{"formula": "a-InGaO (In:Ga = 1:1)", "case": "O atom (bonded to 1 In and 2 Ga; 3.32 Å from the defect) (the higher in coupling of 2 such) at an O vacancy (charge +2; the missing O was bonded to 2 In and 1 Ga; nearest metals In at 2.1 Å, In at 2.7 Å, Ga at 3.0 Å, Ga at 3.1 Å and Ga at 3.2 Å)", "xc": "HSE06 on r2SCAN geometries", "remark": "such values missed their lab check; a learned potential made the glass; includes a lasting rearrangement of the glass", "nuclear quadrupole coupling constant C_Q of ¹⁷O [MHz]": 5.77}
{"formula": "a-InGaZnO4", "case": "O atom (bonded to 1 In and 2 Ga; 3.48 Å from the defect) at an O vacancy (charge +2; the missing O was bonded to 3 In and 1 Zn; nearest metals Zn at 1.7 Å, In at 2.2 Å, In at 2.3 Å, Ga at 3.1 Å and Ga at 3.3 Å)", "xc": "HSE06 on r2SCAN geometries", "remark": "such values missed their lab check; a learned potential made the glass; includes a lasting rearrangement of the glass", "nuclear quadrupole coupling constant C_Q of ¹⁷O [MHz]": 5.28}